First-principles data

Formula; Symmetry; System; Method; Result
ordered AlP0.75As0.25; P-4m2; uniaxially strained by +1.6% along [100]; GFN1-xTB (tight binding); "E_strained − E_unstrained 1.581 meV atom⁻¹; stress along the uniaxial loading direction (positive for tension) 1.447 GPa"
ordered Sc0.5Al0.5N; R3m; under biaxial strain of +3% in the (0001) plane; PET-OMAD-S (machine-learned potential); "E_strained − E_unstrained 20.64 meV atom⁻¹; average of the two in-plane principal stresses (tension taken as positive) 8.496 GPa"
ordered Na0.5Li0.5TaS2; P-3m1; ε_biax = -1.5% in the (0001) plane, all other strains zero; PET-OMAD-S (machine-learned potential); "E_strained − E_unstrained 5.711 meV atom⁻¹; average of the two in-plane principal stresses (tension taken as positive) -3.843 GPa"
BaHfV2O8; P-3m1; under biaxial strain of +1% in the (10-10) plane; GGA-PBEsol; "E_strained − E_unstrained 1.010 meV atom⁻¹; average of the two in-plane principal stresses (tension taken as positive) 0.979 GPa"